Computed values

We ran MACE-MPA-0 (machine-learned potential) on Cu2ZnSnSe4 (I-42m) (+3% biaxial strain in the (001) plane) and found that its energy relative to the unstrained structure is 7.616 meV per atom and its half-trace of the in-plane stress tensor (compression negative) is 1.665 GPa.

When NbP (I41md) (-1% axial strain in the [001] direction) is calculated with DFT (LDA), the energy relative to the unstrained structure is 1.208 meV per atom and the σ (uniaxial, tension positive) is -2.335 GPa.

We ran rev-vdW-DF2 on Hf3S4Se2 (P-3m1) (-1% isotropic strain within the (0001) plane) and found that its energy relative to the unstrained structure is 2.382 meV per atom and its half-trace of the in-plane stress tensor (compression negative) is -1.589 GPa.

We ran GFN1-xTB (tight binding) on ordered Ga0.5Al0.5P (R3m) (+1% isotropic strain within the (11-20) plane) and found that its energy relative to the unstrained structure is 1.931 meV per atom and its half-trace of the in-plane stress tensor (compression negative) is 1.395 GPa.

We ran DFT (LDA) on ordered Ta0.5Nb0.5P (Imm2) (+1.5% axial strain in the [010] direction) and found that its energy relative to the unstrained structure is 2.790 meV per atom and its σ (uniaxial, tension positive) is 3.800 GPa.

We ran PBE+D3(BJ) on Ga8Te3Se3S2 (Cm) (+1.5% uniaxial strain along [010]) and found that its energy relative to the unstrained structure is 1.288 meV per atom and its σ (uniaxial, tension positive) is 1.118 GPa.

When LaPb2TaO6 (R-3) (+3.6% shear strain between [11-20] and [0001]) is calculated with SevenNet-l3i5+D3(BJ) (machine-learned potential), the energy relative to the unstrained structure is 2.696 meV per atom and the shear stress is 1.567 GPa.

We ran rev-vdW-DF2 on H (I4/mmm) (ε = +2.4% along [001], all other strain components zero) and found that its energy relative to the unstrained structure is -0.458 meV per atom and its σ (uniaxial, tension positive) is 0.029 GPa.